DFT results

crystal	space group	system	functional	result
Ag$_2$Hg	Immm	-	r2SCAN	magnetic moment 0.00 Bohr magnetons per atom
orthorhombic beryllium silicon nitride	Pna2$_1$	(120) facet	r2SCAN+rVV10	VBM depth below vacuum 5.77 eV
Ho$_3$Zr$_2$Al$_4$	P6$_3$/mcm	-	r2SCAN	mean atomic volume 22.5 Å^3/atom
KLaSn$_3$Se$_5$	R3m	-	r2SCAN	magnetic moment 0.00 Bohr magnetons per atom